Computed values

At the r2SCAN ΔSCF on r2SCAN+rVV10 geometries level, a surface O atom (bonded to Ta, and to Si of the adsorbate; accepting an H bond from O; 1.1 Å below the adsorbate-free surface's top heavy atom) beside reacted SiH2Cl2 (split into ClH2Si (on O) and Cl (on Ta)) on amorphous Ta2O5 with 4.7 OH per nm² (coverage 0.79 per nm²) (remark: its lab check passed, but had no case like this; one small patch, and a learned potential made the glass; the surface is metastable, as it has a lower form; other products may be lower) shows an O 1s binding energy (referenced to the vacuum level of the adsorbate-free surface, calibrated to one measured line) of 535.75 eV, an O 1s core-level shift with respect to the substrate line of 0.52 eV, an initial-state term of ΔEB(O 1s) relative to the substrate line of -0.22 eV and a relaxation contribution to the O 1s chemical shift with respect to the substrate peak of 0.74 eV.
At the r2SCAN molecular dynamics level, the recoil ejection of SiI from the surface of Si(111), with one H on each top Si atom, then modified (H replaced by I: 2.6 per nm²) (kick along the outward normal to the group SiI as a whole, which has 3 Si-Si bonds to the surface and whose Si lies 2.48 Å below the highest atom, 1.15 nm² cell at 0 K, one trajectory after a recoil of 29.13 eV, the departing fragment being the kicked atoms with any ligands that hung on them, less any that have broken away) shows a m_sph of the departing fragment at t = 65.32 fs of 0.12 Bohr magnetons.
According to RPBE, diffusion of titanium along the Σ3 (112)[1-10] symmetrical tilt grain boundary in face-centered cubic rhodium (remark: the same calculation in r2SCAN missed its lab check) has an Ea along [1-10], with any defect formation energy included of 2.41 eV, an Ea along [11-1], with any defect formation energy included of 2.45 eV, a minimum activation energy over directions, referenced to bulk diffusion of -1.05 eV and a difference between grain-boundary and bulk activation energies plus segregation energy (lowest-barrier direction) of -1.14 eV.
At the LAK on r2SCAN geometries level, an O atom (bonded to 2 In and 3 Zn; to 2 In and 2 Zn without the defect; 3.15 Å from the defect) at an O vacancy (charge +2; the missing O was bonded to 2 In and 2 Zn; nearest metals In at 2.1 Å, In at 2.2 Å, Zn at 2.4 Å, Zn at 2.7 Å and Zn at 3.3 Å) in amorphous indium zinc oxide with an atomic In:Zn ratio of 1:1 (remark: such values missed their lab check; a learned potential made the glass) shows a nuclear quadrupole coupling constant C_Q of ¹⁷O of 3.53 MHz.
According to r²SCAN, a Ga atom (bonded to 4 O; 3.94 Å from the defect) at interstitial H (charge -1; as a hydroxyl; nearest metals Zn at 2.3 Å, Zn at 2.5 Å, Zn at 2.5 Å, Zn at 2.6 Å and Zn at 2.9 Å) in a-In–Ga–Zn–O with cation ratio In:Ga:Zn = 1:1:4 (remark: such values missed their lab check; a learned potential made the glass; metals trap two of the electrons, and in HSE06 such forms are almost never as stable as charge +1; includes a lasting rearrangement of the glass) has a ⁷¹Ga QCC (C_Q) of 19.3 MHz and an EFG tensor asymmetry of 0.22.
According to PBEsol on rescaled r2SCAN geometries, a freestanding (101) thin film (t = 0.66 nm) of tetragonal Al3Ru2 (space group I4/mmm) (11 atomic planes thick, aluminum outermost on each side, initially 0.58 Å from the aluminum plane beneath) (remark: not checked against measurements) has an excess energy with respect to bulk at 0 K with metallic aluminum as the reference for surplus atoms of 0.467 eV/atom and a 0 K surface excess energy per nominal area with a metallic Al reservoir for off-stoichiometric atoms of 1.84 J/m².
At the HSE06-D3(BJ)//r2SCAN+rVV10 level, the etch step *InF + HF(g) → *InF-F + H (on 1 As) (HF splitting its H-F bond; once the site has reacted with 1 HF) on adsorbate-free In0.5Ga0.5As(110) (periodic slab with a lateral area of 1.46 nm²) (remark: its k-points omit Γ, so the gap may be too wide; the alloy is an ordered stand-in) shows a theoretical E_gap (thin slab, incl. surface states, before reaction) of 2.01 eV, an E_HOMO − E_vac of the slab before reaction of -5.80 eV and a lowest unoccupied level of the slab relative to the vacuum level before reaction of -3.79 eV.
At the r²SCAN level, Mg on Ga's site next to Zn on Ga's site in wurtzite GaN (space group P63mc) (in its lowest form at each charge) (remark: the pair may not be bound; its two charges lie on unlike sites or axes; not checked against measurements) shows a (−/2−) charge transition level above the VBM of 0.77 eV, a dε(-1/-2)/dP, referenced to the VBM of 5 meV/GPa and a linear pressure coefficient of E_CBM − ε(-1/-2) of 30 meV/GPa.
At the DD-RSH-CAM level, interstitial N in ferroelectric LiNbO3 (space group R3c) (remark: a lower state may be missing; this method missed its lab check) shows a (−/3−) charge transition level below the CBM of 1.06 eV.
According to r2SCAN molecular dynamics, one impact of a neutral 50 eV Ar atom on pristine (100)-oriented Si0.5Ge0.5 surface with p(2×2)-ordered asymmetric dimers (θ = 55°, impact parameters 1.65 Å to the topmost Ge and 1.99 Å to Ge at 1.5 Å below the top, T = 0 K, depth z positive into the slab from the highest host atom, z < 0 above it) (remark: one trajectory, not a mean) has an E_kin of the slab at 0.8 fs of 0.00 eV, an E_kin of the slab at 5 fs of 0.00 eV, an E_kin of the slab at 9.2 fs of 0.00 eV, an E_kin of the slab at 13.4 fs of 0.02 eV, an E_kin of the slab at 17.8 fs of 0.17 eV and an E_kin of the slab at 22.2 fs of 0.84 eV.
According to r2SCAN on HSE06 geometries, an Ir_Si center in beta-silicon nitride (space group P63/m) (charge -1, spin 1, about Cs symmetry, nucleus: N with 3 Si at 1.71 to 1.75 Å, 4.51 Å from the atom with the most spin, mean of 2 alike) (remark: the ground state is unsure) has a CQ(¹⁴N) of -2.27 MHz and a spin density integrated over the atom's Voronoi cell of 0.014 electrons.
According to LAK on r2SCAN geometries, an In atom (bonded to 6 O; 3.72 Å from the defect) at an O vacancy holding one H (charge -1; as H on metal; the missing O was bonded to 2 In and 1 Ga; nearest metals Ga at 1.6 Å, In at 1.6 Å, In at 2.8 Å, Ga at 3.2 Å and Zn at 3.5 Å) in amorphous In-Ga-Zn oxide (In:Ga:Zn = 2:1:2) (remark: such values missed their lab check, which had only other elements; a learned potential made the glass; it may ionize in a larger cell; metals trap two of the electrons, and in HSE06 such forms are almost never as stable as charge +1) has a ¹¹⁵In quadrupolar coupling constant C_Q of 176 MHz.